{"formula": "amorphous oxide of In and Zn in the atomic ratio 1:2", "case": "O atom (neighbours Zn at 1.94 Å (which has 4 O), Zn at 1.95 Å (4 O), Zn at 2.06 Å (4 O), In at 2.07 Å (5 O)), defect-free, melt-quenched sample 6, broadened by 1 eV, energy scale aligned to the experimental peak of ZnO", "xc": "r2SCAN with a full core hole", "remark": "such values missed their lab check; a learned potential made the glass", "oxygen K-edge XAS onset (0.25 Mb cross-section threshold) [eV]": 532.07, "center of mass of the O K-edge XAS spectrum between 528 and 548 eV [eV]": 538.67, "oxygen K-edge absorption peak energy (1st of 2 peaks) [eV]": 537.6, "absorption peak position E_peak at the O K edge (peak 2 of 2) [eV]": 543.9}
{"formula": "amorphous In-Zn oxide (In:Zn = 1:5)", "case": "O atom (neighbours Zn at 1.90 Å (which has 4 O), Zn at 1.90 Å (4 O), In at 2.09 Å (6 O)), defect-free, quenched sample 3, 1 eV broadening, energy scale calibrated to ZnO's measured peak", "xc": "LAK with a full core hole on r2SCAN geometries", "remark": "such values missed their lab check; a learned potential made the glass", "oxygen K-edge XAS onset (0.25 Mb cross-section threshold) [eV]": 531.45, "center of mass of the O K-edge XAS spectrum between 528 and 548 eV [eV]": 538.41, "oxygen K-edge absorption peak energy (1st of 3 peaks) [eV]": 534.6, "absorption peak position E_peak at the O K edge (peak 2 of 3) [eV]": 536.9, "O K-edge XANES peak position (peak 3 of 3) [eV]": 544.9}
{"formula": "amorphous 3:2:1 indium-gallium-zinc oxide", "case": "O atom (of a hydroxyl; neighbours Ga at 1.95 Å (which has 4 O), In at 2.20 Å (5 O), In at 2.35 Å (6 O); H at 0.990 Å; 0.99 Å from the defect) at interstitial H (charge +1; as a hydroxyl; nearest metals Ga at 2.4 Å, In at 2.5 Å, In at 2.8 Å, In at 2.9 Å and In at 3.0 Å), broadened by 1 eV, energy scale aligned to the experimental peak of ZnO", "xc": "r2SCAN with half a core hole", "remark": "such values missed their lab check; a learned potential made the glass", "oxygen K-edge XAS onset (0.25 Mb cross-section threshold) [eV]": 533.86, "center of mass of the O K-edge XAS spectrum between 528 and 548 eV [eV]": 540.31, "O K-edge NEXAFS peak energy (sole peak) [eV]": 539.9}
{"formula": "amorphous phase of InGaZnO4 (270 K/ps quench)", "case": "O atom (neighbours Ga at 1.83 Å (which has 4 O), Zn at 1.98 Å (4 O), In at 2.08 Å (5 O)), defect-free melt-quenched model 8, after rearrangement to a lower-energy configuration, 1 eV broadening, energies calibrated against the measured peak of ZnO", "xc": "r2SCAN with half a core hole", "remark": "such values missed their lab check; a learned potential made the glass", "oxygen K-edge XAS onset (0.25 Mb cross-section threshold) [eV]": 531.72, "center of mass of the O K-edge XAS spectrum between 528 and 548 eV [eV]": 538.97, "oxygen K-edge absorption peak energy (1st of 3 peaks) [eV]": 534.6, "absorption peak position E_peak at the O K edge (peak 2 of 3) [eV]": 539.2, "O K-edge XANES peak position (peak 3 of 3) [eV]": 544.9}